Y on Al's site next to interstitial H in α-Al2O3 [R-3c] (in its lowest form at each charge) was studied in hybrid DFT (HSE06) (remark: not checked against measurements), where its lowest eigenvalue of the elastic dipole tensor in charge state -1, with the Fermi level at the VBM (positive for lattice expansion) equals 16.3 eV, its second-largest principal value of the elastic dipole tensor Pij at q = -1 with the Fermi level at the valence band edge (positive sign for expansion) equals 36.5 eV and its most positive principal value of the elastic dipole tensor for charge state -1, Fermi level pinned at the VBM (positive for an expansive defect) equals 36.5 eV.
A gain peak (mostly the Si-H stretch of SiH bonded to three Si; the lower in wavenumber of 2 such) in the infrared difference spectrum (after less before, reacting groups only, field normal to the surface, 20 cm-1 line width) of the step Si-H* + Hf(NEt2)4 → Si-Hf(NEt2)3* + HNEt2 on hydrogen-terminated silicon (100)-(2×1) with one hydrogen atom at each end of every dimer (1.2 nm² cell) was studied in r²SCAN+rVV10 (remark: the product may have lower forms), where its vibrational frequency in the harmonic approximation equals 2137 cm-1.
A defect pair of substitutional Si on the Hf site and substitutional Si on the Hf site in monoclinic HfO2 (charge +1, spin 1/2, about C1 symmetry, nucleus: O with 1 Si at 1.75 Å and 2 Hf at 2.27 to 2.59 Å, with the most spin) was studied in hybrid DFT (HSE06), where its p-orbital spin population in the atom's PAW sphere equals 0.439 electrons.
Within rev-vdW-DF2, the reaction Ta(NH2)Cp(CO)2* → TaCp(CO)2* + NH2* on N-terminated ε-TaN(10-11) (remark: this method puts whole depositions too far uphill; a pose with a barely broken bond is lower) is found to have a reaction energy relative to isolated adsorbed species, without coadsorbate interactions of -0.74 eV.
Within CCSD(T)//ωB97X-D3(BJ), the gas-phase dissociative ionization e⁻ + SnMe2(tBu) → SnMe(tBu) + CH3⁺ + 2 e⁻ (remark: not checked against measurements) is found to have a 0 K thermochemical limit for the reaction of 11.52 eV.
Within DFT (r2SCAN), an O atom (bonded to 3 In and 1 Ga; 3.82 Å from the defect) at interstitial H (charge +1; as a hydroxyl; nearest metals Ga at 2.4 Å, Zn at 2.6 Å, In at 2.7 Å, Ga at 3.2 Å and Zn at 3.3 Å) in low-density a-InGaZnO4 (ρ = 4.75 g/cm³) (remark: such values missed their lab check; a learned potential made the glass; includes a lasting rearrangement of the glass) is found to have an oxygen-17 quadrupolar coupling C_Q of -3.54 MHz and an asymmetry parameter η of the electric field gradient tensor of 0.18.
Within RPBE ΔSCF on r²SCAN+rVV10 geometries, a W atom (in Cl4W; bonded to 4 Cl, and to 4 Co of the surface) of the adsorbed product of the step WCl5 → WCl4* + Cl* on pristine Co(0001) (coverage 1.19 per nm²) (remark: its lab check passed, but had no case like this; the program warned about the relaxation's electronic state; its calibration, in a metal, may not carry over; the product may have lower forms; about the mean of a spin-split line; less sure for a transition metal in a compound) is found to have a W 4f7/2 core-level binding energy relative to EF (calibrated against one experimental peak) of 32.30 eV.
Within rev-vdW-DF2, an ordered monolayer of the carboxylic acid C7H5F9O2 (R-COOH → RCOO* + ½ H2, R = 1H,1H,2H,2H-perfluorohexyl) on bare Au(111) (2.75 molecules per nm², 1 per cell) (remark: this kind of calculation missed its lab check; such changes were mostly too negative; without the herringbone reconstruction) is found to have a work function shift ΔΦ on coating of 0.07 eV.
Within PBEsol at r²SCAN's lattice, O on As's site next to O on As's site in zinc-blende AlAs [F-43m] (charge +2, C2v symmetry, local vibrational mode: the 3rd highest of 10 found about its light atoms, shared by the defect's O and O) (remark: further local modes may be missing) is found to have an ω_harm (64-site cell, 1 k-point) of 468 cm-1.
An O atom (in a molecule with no bond to the surface; bonded to H and C; accepting an H bond from N, donating an H bond to N) of intact adsorbed EtOH on amorphous Si3N4 with NH2 and NH surface densities of 4.3 and 4.3 nm⁻², respectively (coverage 0.86 per nm²) was studied in r²SCAN ΔSCF on r²SCAN+rVV10 geometries (remark: its lab check passed, but had no case like this; one small patch, and a learned potential made the glass; the surface is metastable, as it has a lower form), where its binding energy Eb of the oxygen 1s level with respect to the vacuum level of the surface without adsorbates (calibrated to one measured line) equals 536.39 eV.
Within DFT (r2SCAN), Ir self-diffusion along the coincidence interface of Ir(111) with O-terminated α-quartz SiO2(0001) (matched at 13:4 surface cells, rotated by 13.9°, SiO2 strained by -0.4% and -0.4%) (remark: this method missed its lab check; an idealized interface; metastable, as the host can rebuild around the defect) is found to have an Evf of Ir of 0.28 eV and an Ir self-interstitial atom formation energy of 0.80 eV.
loss of CH3 from surface-bound AlMe2Cp, with both fragments left adsorbed, on Al/Rh-terminated RhAl(110) was studied in harmonic transition-state theory on RPBE//rev-vdW-DF2 (remark: an adsorbate's ring lies on the surface, and has nearly left its metal), where its log10 of the forward rate constant in s⁻¹ at 200 °C equals 11.3, its log10 of the forward rate constant in s⁻¹ at 300 °C equals 11.6, its log10 of the forward rate constant in s⁻¹ at 400 °C equals 11.8 and its log10 of the reverse rate constant in s⁻¹ at 300 °C, per site at unit coverages equals 8.9.
Within ωB97M-V/SMD//B3LYP-D4, the first intermediate in the aqueous cleavage of the Si-O bond of Si(C6H5)(OH)2-OSiH3 (a cluster model of a low-k film or a silane's monolayer) by HF with H3O⁺ (3 further explicit waters, etchant at 1 mol/L, its parts already together, associative path; at this point: adduct) is found to have a Si-O Wiberg bond order (bond to the leaving group) of 0.72, a charge of the central Si in Knizia's intrinsic atomic orbital scheme of 1.83 e, an IAO charge on the leaving O of -1.01 e and a Wiberg bond index of the newly formed Si–F bond of 0.51.
Within RPBE on rescaled r²SCAN geometries, a free-standing (111) slab, 0.87 nm thick, of TiSi2 [Fddd] (with a the shortest axis and c the longest, 14 atomic layers, both faces Si-terminated and cut 0.28 Å above the next Si layer, with 4.4 Cl atoms/nm² adsorbed in an ordered layer on the top face, 300 K, current along [1-10]) (remark: not checked against measurements; for the clean film: partly reconstructed from the ideal cut) is found to have a fraction of the adsorbate-free film's ballistic conductance along the same lattice direction of 0.854.
A defect pair of a vacant O site and substitutional Sc on the Zr site in monoclinic ZrO2 (charge +1, on the O site with 3 Zr at 2.05 to 2.16 Å) was studied in DFT (r2SCAN) (remark: such values missed their lab check), where its initial-state O 1s core-level shift ΔEB with respect to the perfect crystal for the atom at 4.6 Å from the defect centre equals 0.39 eV and its initial-state O 1s core-level shift ΔEB with respect to the perfect crystal for the atom at 5.2 Å from the defect centre equals 0.57 eV.
an O vacancy with added NH near the interface of amorphous SiO2 on amorphous InGaZnO4 (model 2) (6.6 Å into the amorphous InGaZnO4 from interface 1) was studied in hybrid DFT (HSE06) (remark: one site in one model; the passivant doesn't stay bonded at the defect; its depth differs with its charge; not checked against measurements), where its binding energy of NH at the defect relative to a free NH radical (positive if bound), same charge +1 before and after equals 4.54 eV.
An ordered monolayer of the aminosilane C22H49NSi (O-H* + R-SiMe2(NMe2) → O-SiMe2R* + HNMe2, R = octadecyl) on α-quartz SiO2(10-10) with 7.6 vicinal silanols per nm² (2.55 molecules per nm², 2 per cell) was studied in r²SCAN+rVV10 on rev-vdW-DF2 geometries (remark: this kind of calculation missed its lab check; such changes were mostly too negative), where its coating-induced vacuum level shift without band bending equals -1.18 eV.
Within hybrid DFT (HSE06), HfO2 in the tetragonal P42/nmc phase with 6.25% calcium and 12.5% tantalum substitution on the cation sublattice (stress-free, one quasi-random Hf26Ta4Ca2O64 cell) (remark: the same calculation in r2SCAN+rVV10 missed its lab check; the tetragonal cell is distorted, and is tetragonal only on average) is found to have an average low-frequency dielectric constant at constant strain of 38.4, a smallest principal static relative permittivity, strain-clamped of 17.8, an intermediate principal static dielectric constant at constant strain of 43.9 and a largest principal static relative permittivity ε^S of 53.4.
Within HSE06 at r²SCAN's lattice, a defect pair of substitutional Sc on the Al site and substitutional Be on the Al site in wurtzite AlN [P63mc] (charge 0, C1 symmetry) is found to have an average distance between the defect Be atom and 3 neighboring N atoms of 1.704 Å.
Within RPBE, diffusion of Ta along the (11-23)[1-100] symmetric tilt GB in hcp Ru (remark: the same calculation in r2SCAN missed its lab check) is found to have a segregation energy, E_seg, with respect to the most stable bulk site in Ru (negative for attraction) of -0.80 eV.
The reaction Cl(g) → Cl(surface) on Cl-covered In0.5Ga0.5As(110) at a coverage of 11.0 Cl atoms/nm², starting from the clean surface (1.46 nm² cell) was studied in r²SCAN+rVV10 (remark: this method missed its lab check on metals; a rebuilt layer, which a real surface needn't reach; the alloy is an ordered stand-in), where its average reaction energy from zero to this coverage equals -3.03 eV.
Within hybrid DFT (HSE06), a complex of one nitrogen vacancy and 2 hydrogen atoms near the interface of SiO2 on the polar surfaces of GaN (1.3 Å into the GaN from interface 1, the Ga face, (0001), of GaN against SiO2) (remark: one site in one model; the passivant doesn't stay bonded at the defect; the defect moves or rebonds away from this site; its depth differs with its charge; this method missed its lab check) is found to have an isotropic Ga-69 hyperfine coupling constant of the atom with the largest spin density, charge state +4 of 4433.7 MHz.
Within HSE06 ΔSCF on r²SCAN geometries, an O atom (neighbours In at 2.07 Å (which has 5 O), In at 2.07 Å (6 O), In at 2.26 Å (6 O), In at 2.48 Å (6 O); 2.74 Å from the defect) at an O vacancy (charge +2; the missing O was bonded to 1 In and 2 Zn; nearest metals In at 2.2 Å, Zn at 2.3 Å, Zn at 2.5 Å, In at 3.2 Å and In at 3.7 Å) in amorphous oxide of In and Zn in the atomic ratio 5:1 (remark: not checked against measurements; a learned potential made the glass; without the cell's charged background, about 0.2 eV higher per unit of positive charge) is found to have an O 1s core-level binding energy shift relative to the O average in the defect-free film of 0.28 eV.
Within TASK, interstitial H near the interface of amorphous SiO2 on β-Ga2O3(-201) (5.2 Å into the β-Ga2O3 from interface 1, bonded to 1 O at charge +1, bonded to 1 Ga at charge -1) (remark: one site in one model; one charge is only metastable; the H stays a proton, with its electrons on the stack's own atoms; its depth differs with its charge; the same calculation in HSE06 missed its lab check) is found to have a (+1/0) charge transition level above the VBM of β-Ga2O3 of 4.48 eV.